First-principles data

transition-state theory on r2SCAN+rVV10 predicts that the reaction Ge2H6(g) → GeH3* + GeH3* (dissociative adsorption) at two neighbouring rebonded atoms at a step's foot (bare Si and bare Si) on otherwise hydrogen-terminated Si(001) 2x1 surface with rebonded SB-type steps (4.73 nm² surface cell) (remark: this method missed its lab check on barriers) has a log10 of the rate of crossing the barrier in s⁻¹ (from the gas at 1 Torr, per free site, 400 °C) of 1.3, a log10 of the rate of crossing the barrier in s⁻¹ (from the gas at 1 Torr, per free site, 600 °C) of 1.4, a log10 of the rate of crossing the barrier in s⁻¹ (from the gas at 1 Torr, per free site, 800 °C) of 1.5, a log10 of the rate of crossing the barrier in s⁻¹ (from the gas at 1 Torr, per free site, 1000 °C) of 1.6, a log10 of the rate constant of crossing the barrier in s⁻¹ (from the adsorbed state, 400 °C) of 9.4 and a log10 of the rate constant of crossing the barrier in s⁻¹ (from the adsorbed state, 600 °C) of 10.1.
transition-state theory on HSE06-D3(BJ)//r2SCAN+rVV10 with a ωB97M-V cluster correction gives the etch step (*Ge)2(*GeH)GeH + HBr(g) → (*Ge)2(*GeH)GeBr + H2(g) (HBr replacing H) on Ge(100)-(2×1), with one H on each dimer atom (1.28 nm² cell) (remark: r2SCAN+rVV10 missed its lab check on barriers; a lower path may exist) a log10 of the rate of crossing the barrier in s⁻¹ (from the gas at 1 Torr, per free site, 25 °C) of -13.9, a log10 of the rate of crossing the barrier in s⁻¹ (from the gas at 1 Torr, per free site, 250 °C) of -6.5, a log10 of the rate of crossing the barrier in s⁻¹ (from the gas at 1 Torr, per free site, 600 °C) of -2.3, a log10 of the rate constant of crossing the barrier in s⁻¹ (from the adsorbed state, 25 °C) of -7.9 and a log10 of the rate constant of crossing the barrier in s⁻¹ (from the adsorbed state, 250 °C) of 1.0.